We ran mBJ on α-aluminium fluoride and found that its mean electron mass is 0.63 electron masses.

When ordered Mg0.25Zn0.75S0.25Te0.75 (Amm2) (+2% uniaxial strain along [100], other dimensions held) is calculated with HSE06 hybrid DFT, the mean electron mass is 0.16 electron masses.

We ran LAK on BiLuC3N6 (R3) (-1% biaxial strain in the (0001) plane) (remark: doubtful) and found that its mean electron mass is 1.37 electron masses.

When ZnSnPb2S4 (Pm) (at 4 GPa) is calculated with HSE06 hybrid DFT, the mean electron mass is 0.44 electron masses.

We ran r2SCAN+D3(BJ) on fcc argon (Fm-3m) (+1.6% biaxial strain in the (111) plane, other dimensions held) and found that its mean electron mass is 0.57 electron masses. Experimentally, unstrained Ar (solid, Fm-3m) has an electron mass of 0.45 m_e (from Wannier series of CH3I impurity, impurity exciton spectra).

We ran WC on AgHF2 (P63/mmc) (+0.8% biaxial strain in the (0001) plane) and found that its mean electron mass is 0.58 electron masses.

When Pb2HgO2Cl2 (C2/m) is calculated with r2SCAN meta-GGA, the mean electron mass is 0.58 electron masses.

When cobalt phosphosulfide (CoPS) (Pca21) is calculated with r2SCAN meta-GGA, the mean electron mass is 2.23 electron masses.

We ran N12 on ordered Ba0.5Sr0.25Ca0.25Se0.75S0.25 (C2/m) (C2/m order with 50% unlike pairs) and found that its mean electron mass is 0.42 electron masses.

When CdNaI3 (R-3) is calculated with PBEsol+D3(BJ), the mean electron mass is 0.26 electron masses.

We ran mBEEF on XeF2 (I4/mmm) (-0.75% uniaxial strain along [001]) and found that its mean electron mass is 1.57 electron masses.

When ordered AlP0.5Sb0.5 (I-42d) (-2.4% uniaxial strain along [100], other dimensions held) is calculated with DFT (PBEsol), the mean electron mass is 0.33 electron masses.